First-principles data

* polar Pca2₁ phase of Hf0.5Zr0.5O2 with 6.25 cat.% Ge and 6.25 cat.% Ce, all stresses relaxed to zero, one SQS model Hf14Zr14Ge2Ce2O64, homogeneous (not domain-wall) switching with polar and spacer layers swapped: GGA-PBEsol (remark: not checked against measurements) E_reversed − E_initial (dopants fixed in place) -7.7 meV per formula unit, spontaneous polarization P_s (half the switched charge along c) 43.2 μC cm⁻²
* polar orthorhombic (Pca21) ZrO2 with Sc on 3.12% of the cation sites and Cl on 1.56% of the anion sites, stress-free, one quasi-random Zr31ScO63Cl cell, uniform polarization reversal with the polar and spacer layers swapping roles: r²SCAN+rVV10 (remark: not checked against measurements) E_reversed − E_initial (dopants fixed in place) 30.9 meV per formula unit, spontaneous polarization P_s (half the switched charge along c) 50.4 μC cm⁻²